Calculated properties

Mn2FeNbO6 in R3 was studied in r2SCAN+U, where its largest phonon frequency in the Brillouin zone equals 765 cm⁻¹, its highest zone-center longitudinal optical phonon frequency equals 765 cm⁻¹, its ⟨ωph⟩ equals 332 cm⁻¹, its Debye characteristic temperature from the first moment of the phonon spectrum equals 636 K, its max. phononic bandgap width equals 51 cm⁻¹ and its energy of zero-point lattice vibrations equals 61.7 meV atom⁻¹. FeScTeO6 in P42nm was studied in r2SCAN+U, where its largest phonon frequency in the Brillouin zone equals 782 cm⁻¹, its ⟨ωph⟩ equals 393 cm⁻¹, its Debye characteristic temperature from the first moment of the phonon spectrum equals 753 K, its max. phononic bandgap width equals 8 cm⁻¹, its energy of zero-point lattice vibrations equals 73.0 meV atom⁻¹ and its specific heat cv at 298 K equals 0.508 J g⁻¹ K⁻¹. Sr4Mn3Ge3O15 in P63/m was studied in r2SCAN+U (remark: has imaginary modes; may be too low, without LO-TO splitting), where its largest phonon frequency in the Brillouin zone equals 785 cm⁻¹. Ca2ZrSi4O12 in P21/m was studied in DFT-r2SCAN, where its largest phonon frequency in the Brillouin zone equals 1199 cm⁻¹, its highest zone-center longitudinal optical phonon frequency equals 1199 cm⁻¹, its ⟨ωph⟩ equals 470 cm⁻¹, its Debye characteristic temperature from the first moment of the phonon spectrum equals 901 K, its max. phononic bandgap width equals 98 cm⁻¹ and its energy of zero-point lattice vibrations equals 87.3 meV atom⁻¹. MgZn3Se4 in P-43m was studied in DFT-r2SCAN, where its largest phonon frequency in the Brillouin zone equals 321 cm⁻¹, its highest zone-center longitudinal optical phonon frequency equals 319 cm⁻¹, its ⟨ωph⟩ equals 163 cm⁻¹, its Debye characteristic temperature from the first moment of the phonon spectrum equals 313 K, its max. phononic bandgap width equals 62 cm⁻¹ and its energy of zero-point lattice vibrations equals 30.3 meV atom⁻¹. Within DFT-r2SCAN, AgSeF6 in P312 (remark: has imaginary modes; may be too low, without LO-TO splitting) is found to have a largest phonon frequency in the Brillouin zone of 475 cm⁻¹. Within r2SCAN+U, NiCoRhO4 in P4122 (remark: may be too low, without LO-TO splitting) is found to have a largest phonon frequency in the Brillouin zone of 602 cm⁻¹. Cu3MoS4 in P-43m was studied in DFT-r2SCAN, where its largest phonon frequency in the Brillouin zone equals 422 cm⁻¹, its ⟨ωph⟩ equals 200 cm⁻¹, its Debye characteristic temperature from the first moment of the phonon spectrum equals 384 K, its max. phononic bandgap width equals 94 cm⁻¹, its energy of zero-point lattice vibrations equals 37.2 meV atom⁻¹ and its specific heat cv at 298 K equals 0.437 J g⁻¹ K⁻¹.